LDA gives TaO2F (P4_2/mmc, tetragonal) (biaxial ε∥ = -2.4%, (100) plane) an average volume per atom of 13.9 A^3/atom.

PBE+D3(BJ) gives InAl5As3P3 (P1, triclinic) (+3.6% strain applied along the [100] axis) a calculated direct band gap of 1.678 eV.

SevenNet-0 (machine-learned potential) gives Ba2LaRuO6 (R-3) a heat of formation of -2.41 eV/atom.

SevenNet-l3i5 (machine-learned potential) predicts that Sn3Ge3N8 (P-6, hexagonal) (biaxial ε∥ = -3%, (0001) plane) has a strain-induced change in total energy of 19.12 meV atom⁻¹ and a direction-averaged in-plane stress σip (positive for tension) of -6.764 GPa.

HSE06@PBE gives MoWTe4 (P-3m1, trigonal) (biaxial ε∥ = +0.8%, (0001) plane) a calculated energy band gap of 1.08 eV.

PBEsol gives In2PCl (R-3m) a mean density of states in a window of roughly ±0.2 eV centred on EF of 0.382 states/eV per atom and a Fermi-surface average of vF of 5.744 10⁵ m/s.

rev-vdW-DF2 gives Ga3SbB2N6 (P3m1, trigonal) an average volume per atom of 11.7 A^3/atom.

LDA gives Zr3Te2S (R32) (+1.6% biaxial strain in the (0001) plane) a wavenumber of the lowest-lying optical phonon at the Brillouin zone centre (negative if imaginary) of 116.6 cm⁻¹.

rigid-ion Morse (force field) gives Sn3CaBa2O9 (Amm2, orthorhombic) (remark: doubtful; without LO-TO splitting) a highest phonon wavenumber at q = 0 (without LO–TO splitting) of 786 cm⁻¹.

PBEsol gives WMoSi4 (C2/m) (+2% uniaxial strain along [100]) a lattice parameter along the a axis of 8.627 Å, a unit cell dimension b of 3.188 Å, a unit-cell parameter c of 6.405 Å, a crystallographic density Dx of 8.014 g/cm^3, a mean nearest-neighbor separation of 2.602 Å and a min. W–1NN distance of 2.603 Å.

MACE-MPA-0 (machine-learned potential) predicts that MnFeCo (P3m1) (+0.8% uniaxial strain along [11-20]) has a strain-induced change in total energy of 0.412 meV atom⁻¹ and an axial stress under uniaxial loading (tensile positive) of 1.437 GPa.

PBE gives Ge3SiO8 (P2/m, monoclinic) ((100) plane strained biaxially by +2%, remaining dimensions unchanged) an average electron effective mass of 0.22 m_e.

r²SCAN predicts that SrFe2HfO6 (R3) (+2% biaxial strain in the (0001) plane) has an average volume per atom of 12.0 A^3/atom.

PET-OMAD-S (machine-learned potential) predicts that Zn4Mg3S2Se5 (R3m, rhombohedral) (remark: without LO-TO splitting) has a highest phonon wavenumber at q = 0 (without LO–TO splitting) of 371 cm⁻¹.

PBE predicts that In7P6As (Imm2, orthorhombic) (-1.5% strain applied along the [001] axis) has a strain-induced change in total energy of 1.069 meV atom⁻¹ and an axial stress under uniaxial loading (tensile positive) of -0.809 GPa.

HSE06 gives a two-dimensional structure of SnSe2 (same cell size and shape as PtSe2) an E_vac − E_VBM of 6.20 eV.